compound, case, functional, E(S = 0) − E(S = 1) [kJ mol⁻¹], E(S = 2) − E(S = 1) [kJ mol⁻¹]
gaseous Cr(C20H30Si) (C20H30Si has SMILES Cc1c(C)c(C)[c-]([Si](C)(C)[c-]2c(C)c(C)c(C)c2C)c1C), "from the crystal with space group P1̄, 4 formula units per primitive cell", r2SCAN on an unrelaxed geometry taken from a crystal, 138, 158